Formula, Space group, Case, Method, Remark, Result
the reaction MoCp2Cl2* + H* → MoCpCl2* + CpH* on Mo(110) precovered with 11.4 H per nm², -, 1.75 nm² cell, rev-vdW-DF2, "this method missed its lab check on clean surfaces' barriers; an adsorbed state may be short-lived; only an estimate, as no saddle converged", activation energy relative to the separately adsorbed reactants 0.96 eV
orthorhombic hafnium dioxide, "Pca2₁, orthorhombic", "Si on the Hf site adjacent to Mg on the Hf site, charge -3, spin 1/2, about C1 symmetry, nucleus: Si with 3 O at 1.67 to 1.70 Å, part of the defect and with the most spin", HSE06, the electron may be partly the host's own; the isotropic part lacks core polarization, ²⁹Si A-tensor principal component of least magnitude -1546 MHz; ²⁹Si A-tensor principal component of second-largest magnitude -1547 MHz; ²⁹Si HF tensor principal value Aii (largest in magnitude) -1728 MHz